First-principles data

Formula & Space group & System & Method & Remark & Result \\
\hline
Br atom transfer from adsorbed SiBrI to the Si-terminated (112) surface of tetragonal WSi2, leaving SiI* & - & - & RPBE//rev-vdW-DF2 & not checked against measurements & reaction energy (each species adsorbed separately) -0.48 eV \\
the gas-phase dissociation MoO2(NMe2) → MoO2 + NMe2 & - & - & CCSD(T)//ωB97X-D3(BJ) & not checked against measurements; some of this molecule's thresholds have a large triples correction & bond dissociation energy at 0 K 4.03 eV \\
disordered RuO2/Ru(0001) with 3.8 OH nm⁻², a stand-in for ruthenium's native oxide & - & reaction O-H* + Ru(tmm)(CO)3 → O-Ru(CO)3(tmm·H)* (Ru(tmm)(CO)3 = tricarbonyl(trimethylenemethane)ruthenium) at a full inhibitor layer of (dimethylamino)trimethylsilane (bound by SiMe3(NMe2) + H* → SiC3H9* + C2H7N; 2.5 per nm²), less one molecule per cell,, surface cell area 1.57 nm², p = 10 Pa & transition-state theory on r²SCAN+rVV10 & not checked against measurements; one patch of a glass that a learned potential made; other bonds change too; the product can fall back, so it assumes a further step that takes 1 s; with estimated vibrations & log10 of the net rate per site in s⁻¹, ignoring competing reactions (150 °C) -11.4; log10 of the net rate per site in s⁻¹, ignoring competing reactions (250 °C) -11.9; log10 of the net rate per site in s⁻¹, ignoring competing reactions (350 °C) -12.3 \\
Al (aluminum) & Fm-3m, No. 225 & Y_Al at the 1/2⟨110⟩ edge dislocation, 1/2⟨110⟩(111) slip system, dislocation line along ⟨112⟩, one defect every 9.8 Å along the dislocation & r²SCAN on PBEsol geometries & this method missed its lab check & binding energy to the dislocation (positive if they attract) 1.18 eV \\
gaseous Mg(SiH3)Cl & - & name: chloro(silyl)magnesium & ωB97M-V//ωB97X-D3(BJ) & - & Si 3p share of the orbital emptied by vertical ionization 59 %; Mg 3s share of the orbital emptied by vertical ionization 11 %; Cl 3p share of the orbital emptied by vertical ionization 10 %; H 1s share of the orbital emptied by vertical ionization 8 %; Si 3s share of the orbital emptied by vertical ionization 4 %; share of the orbital emptied by vertical ionization that lies outside the free atoms' occupied shells 7 % \\
gas-phase reaction Si(OEt)4 + H2O → Si(OH)(OEt)3 + EtOH & - & - & r²SCAN-D4//PBE0-D3(BJ) & not checked against measurements; the barrier from the reactants' complex may be much higher & activation enthalpy at 298 K (one step, from separated reactants) 74.4 kJ/mol \\
CO2 adsorbed on bare Cu2O(111) & - & coverage 0.81 per nm², intact & r²SCAN+rVV10 & distant slab atoms move, so it may depend on the cell's size; the surface is metastable, as it has a lower form & shortest bond from adsorbate O to surface Cu 2.12 Å; largest change in C-O bond length on adsorption 0.013 Å \\
the gas-phase dissociative ionization e⁻ + MoO2FCl → MoO2F⁺ + Cl + 2 e⁻ & - & - & r²SCAN-D4//ωB97X-D3(BJ) & not checked against measurements & thermochemical threshold energy at 0 K 13.90 eV \\
bare Ru(0001) & - & reaction CoCp2 → Co(C5H5)* + C5H5* (CoCp2 = bis(cyclopentadienyl)cobalt), 1.01 nm² cell & optB88-vdW//r²SCAN+rVV10 & r2SCAN+rVV10 missed its lab check on barriers; a higher saddle may lie on the way; an unconfirmed saddle & activation barrier (from the adsorbed state) 0.57 eV; transition-state energy (relative to the separated reactants) -0.99 eV \\
gas-phase dissociation SnMe3(acac)⁺ → SnMe3 + acac⁺ (rearranged) & - & acac: acetylacetonato & ωB97M-V//ωB97X-D3(BJ) & not checked against measurements & dissociation energy at 0 K 4.08 eV \\
amorphous Ga-Zn oxide (Ga:Zn = 1:5) & - & Zn atom (bonded to 4 O; 2.75 Å from the defect) at an O vacancy holding two H (charge +2; as one H on metal and a hydroxyl; the missing O was bonded to 4 Zn; nearest metals Zn at 2.1 Å, Zn at 2.2 Å, Zn at 2.3 Å, Zn at 2.8 Å and Zn at 3.7 Å) & DFT (r2SCAN) & not checked against measurements; a learned potential made the glass; without the cell's charged background, about 0.2 eV higher per unit of positive charge; with the core hole its sign may differ & initial-state Zn 1s binding-energy shift (relative to its element's mean in the defect-free film) 0.44 eV; initial-state Zn 1s binding-energy shift (relative to the same atom without the defect) 0.31 eV \\
aqueous-phase Ta–O bond scission in the Ta2O5 cluster model TaO(OH)2-OTaO(OH)2 by HO2⁻ without O–O cleavage in the anion & - & +3 explicit H₂O, c(etchant) = 1 mol/L, metal first coordinates the entering group, alternative to the most favorable path found & r²SCAN-D4/SMD//B3LYP-D4 & this method missed its lab check; rough, as a constrained structure stands in for a saddle; the metal has fewer neighbors than in many solids, so may react far more easily than its film; the metal may hold too few waters; ωB97M-V's barriers on metals are below measured ones; forms with a further bridge, which can be much lower, were left out & Gibbs energy barrier at 25 °C (largest rise from the reactants or any minimum reached first) 67.5 kJ/mol \\
Sc in place of one Al atom in the top plane of the Al/Ni-terminated NiAl(110) surface & - & - & rev-vdW-DF2 & this method missed its lab check on pure metals & substitution energy (Sc taken from solid Sc, Al returned to solid Al) -0.26 eV; segregation energy (from the like site 4.2 Å deep, negative if this site is favored) -0.73 eV \\
*Al(CH3)2ClF → *Al(CH3)2Cl + *F on the Al/Rh-terminated RhAl(110) facet & - & - & optB88-vdW//rev-vdW-DF2 & the same calculation in rev-vdW-DF2 missed its lab check; only an estimate, as no saddle converged & activation barrier from the adsorbed reactant 1.03 eV \\
low-density amorphous InGaZnO4 (5.53 g/cm³) & - & O atom (bonded to 1 Ga and 3 Zn; 2.94 Å from the defect) at interstitial H (charge -1; as a hydroxyl; nearest metals Ga at 2.4 Å, Zn at 2.5 Å, Zn at 2.5 Å, Zn at 2.9 Å and Ga at 3.1 Å) & DFT (r2SCAN) & such values missed their lab check; a learned potential made the glass; it may ionize in a larger cell; metals trap two of the electrons, and in HSE06 such forms are almost never as stable as charge +1; includes a lasting rearrangement of the glass; the sign means little, as η is near 1 & quadrupole coupling C_Q of ¹⁷O 2.99 MHz; field-gradient asymmetry η 0.99 \\
α-cristobalite SiO2(101) with 2.4 OSiMe3 and 2.4 OH per nm² & - & intact adsorbed HfCl4, coverage 0.61 per nm² & r²SCAN on r²SCAN+rVV10 geometries & one of several forms of this termination & shift of the vacuum level by the adsorbate (relative to the adsorbate-free surface) 0.49 eV \\
α-calcium fluoride & - & interstitial F (F_{i}), ground-state configuration in each charge state & hybrid DFT (HSE06) & not checked against measurements & relaxation volume (charge -1, Fermi level at the valence band top) 9.3 Å³; relaxation volume (charge -1, Fermi level at the conduction band bottom) -2.9 Å³; slope of the formation energy with tensile biaxial strain in the (001) plane (charge -1, Fermi level at the valence band top) -71 meV/%; slope of the formation energy with tensile strain under uniaxial stress along [110] (charge -1, Fermi level at the valence band top) -18 meV/% \\
rutile titanium dioxide & - & Ga incorporated on the Ti sublattice (GaTi), charge +1, spin 1, about Cs symmetry, nucleus: O with 3 Ti at 1.92 to 2.02 Å, 2.75 Å from the atom with the most spin, mean of 4 alike & hybrid DFT (HSE06) & - & principal ¹⁷O hyperfine value (smallest in size) 0.17 MHz; principal ¹⁷O hyperfine value (middle in size) 0.22 MHz; principal ¹⁷O hyperfine value (largest in size) -5.43 MHz; core-polarization part of the isotropic ¹⁷O hyperfine coupling 1.47 MHz \\
lone Nb ad-atom directly on TiN(100), with no layer in between & - & - & r²SCAN+rVV10 & this method missed its lab check on barriers; the program warned about an electronic state & hopping diffusion barrier in the easiest direction 0.408 eV \\
Ta (tantalum) & Im-3m, No. 229 & migration of a substitutional Ge impurity atom into a neighboring V_Ta, d = 2.86 Å, Δ(x, y, z) = (0.5, 0.5, 0.5) in fractional coordinates & PBEsol + a wind-force scattering model & the same calculation in r2SCAN missed its lab check; its sign is often wrong in transition metals & electron-wind coefficient K, the wind's effective charge times the resistivity (negative if pushed along the electron flow) (current along the jump) 100 μΩ cm \\
amorphous ternary oxide containing indium and zinc in a mole ratio of 1 to 3 & - & metal with a share of the trapped electrons at interstitial H (charge -1; with two electrons trapped on metals) & HSE06 on r²SCAN geometries & such values missed their lab check, which had only other elements; a learned potential made the glass; most sites may ionize in a larger cell; some sites include a lasting rearrangement of the glass; most sites are probably less stable than at charge +1 & size of the quadrupole coupling C_Q of ¹¹⁵In (mean over 14 sites where that is In) 236 MHz; size of the quadrupole coupling C_Q of ¹¹⁵In (lowest of 14 sites where that is In) 126 MHz; size of the quadrupole coupling C_Q of ¹¹⁵In (highest of 14 sites where that is In) 419 MHz; scatter (1σ) of the size of the quadrupole coupling C_Q of ¹¹⁵In (over 14 sites where that is In) 90 MHz; size of the quadrupole coupling C_Q of ¹¹⁵In (mean over the 4 sites where it's bonded to 3 O) 329 MHz; size of the quadrupole coupling C_Q of ¹¹⁵In (mean over the 8 sites where it's bonded to 4 O) 209 MHz \\
elementary step Ru(CH3NC(CH3)NCH2)_ad → Ru_ad + CH3NC(CH3)NCH2_ad on aluminum-terminated RuAl(100) & - & - & harmonic transition-state theory on RPBE//rev-vdW-DF2 & - & log10 of the forward rate constant in s⁻¹ (200 °C) -0.9; log10 of the forward rate constant in s⁻¹ (300 °C) 1.6; log10 of the forward rate constant in s⁻¹ (400 °C) 3.4; log10 of the backward rate constant in s⁻¹ (300 °C, per site at unit coverages) 1.2 \\
an isolated pair of neutral Na atoms & - & lowest electronic state found, relative to the separate atoms & scalar-relativistic LDA & not checked against measurements & interaction energy (1.4 Å apart) 5.144 eV; interaction energy (1.5 Å apart) 3.385 eV; interaction energy (1.6 Å apart) 2.244 eV; interaction energy (1.8 Å apart) 0.914 eV; interaction energy (2 Å apart) 0.174 eV; interaction energy (2.2 Å apart) -0.293 eV \\
diamond (carbon) & - & single vacancy (VC), total magnetic moment 3 μB for q = -1 and 2 μB for q = -2 & r²SCAN + one-dimensional multiphonon theory with HSE06 coupling & from an extrapolated curve; other routes probably dominate; such values missed their lab check badly, and real capture can be far faster & direct multiphonon capture cross-section at 300 K (electron capture at charge -1) 2.9e-19 cm² \\